{"compound": "Y,F-codoped t-Hf0.5Zr0.5O2 (P42/nmc) with 3.12% Y on the cation sublattice and 1.56% F on the anion sublattice", "system": "cell and ions relaxed to zero stress, single Zr16Hf15YO63F SQS cell", "method": "r²SCAN", "remark": "the same calculation in r2SCAN+rVV10 missed its lab check; functionals disagree widely", "mean static permittivity (at fixed strain)": 87.8, "lowest principal static permittivity (at fixed strain)": 18.0, "middle principal static permittivity (at fixed strain)": 114.8, "highest principal static permittivity (at fixed strain)": 130.5}